1. Cd₄MgSe₅ (I-4), fluorine interstitial defect: r2SCAN+rVV10, against HSE06's band edges depth of the donor charge transition level from the CBM 1.57 eV, defect acceptor level above the valence band edge 0.37 eV, deepest defect transition level, from the nearer of the VBM and CBM 0.37 eV
2. NaGaSi2O6 (C2/c): HSE06 theoretical band gap 6.50 eV
3. Janus SnSeS: r2SCAN+rVV10 formation enthalpy -0.47 eV per atom
4. Pd₅Li₃(221) surface (Cmmm), slab: large: BEEF-vdW, on RPBE's structures BEEF-vdW-computed energy of adsorption for OH -0.83 eV
5. Ag₅Ba(30-31) surface (P6/mmm): r²SCAN work function Φ 3.26 eV
6. Zn₂₄Hg₇PbSe₃₂ (Cm): HSEsol atomic volume 23.9 Å3/atom
7. rock-salt barium oxide: r²SCAN crystal density 5.98 g/cc, ΔE vs. competing phases -511 meV atom⁻¹, cohesive energy 5.20 eV per atom [measured: density = 5.992 g/cm³, cohesive energy = 235 kcal/mol (six-coordinate structure)]
8. Hf₈C₄N(0001) surface (R-3m): r²SCAN work function Φ 4.63 eV
9. InIrMg (Pmmm), hydrogen interstitial defect: r²SCAN H binding energy (one added atom) -0.06 eV, volume occupied by a single inserted H atom 2.8 Å^3, M_tot(host cell + one H atom) − M_tot(host cell) 0.00 μB
10. Cs2AgNbSe4 (Fddd), (012) surface: r2SCAN+rVV10 surface energy γ 0.25 J/m2
11. Bi₆O₈S (R-3): HSE06 theoretical band gap 2.90 eV
12. Ir₂RuTe₆ (C2/m): r²SCAN magnetic moment per atom 0.00 μB/atom